First-principles data

Task: estimate the transition-state theory on r2SCAN+rVV10 result for the reaction O-H* + SiMe3(NHSiMe3) → O-SiMe3* + SiMe3(NH2) (SiMe3(NHSiMe3) = hexamethyldisilazane) on a-HfO2 (6.7 OH/nm²) (cell footprint 1.19 nm², gas pressure set to 10 Pa) (remark: not checked against measurements; one patch of a glass that a learned potential made).
Answer: Arrhenius-form activation energy for release of the gaseous product from the surface at 250 °C 0.83 eV, log10(A_des / s⁻¹) for the gaseous product at 250 °C 19.0 and log10 k_des (k_des in s⁻¹) for the gaseous product at 250 °C 11.0